According to PBE, NbW2Si6 (Fmmm) (+2% uniaxial strain along [001], other dimensions held) has a calculated energy band gap of 0.0 eV.